Computed values

r2SCAN predicts that AgTeS2 in Pmn21 has a cell parameter a of 3.652 angstrom, a b lattice parameter of 7.483 angstrom, a c lattice constant of 7.298 angstrom, a density of 4.989 g/cm3, a mean nearest-neighbour distance of 2.371 angstrom and a d_min(Te–first shell) of 2.316 angstrom.
HSE06+D3 predicts that InGaTe2 in P3m1 has an average volume per atom of 33.8 Å^3/atom.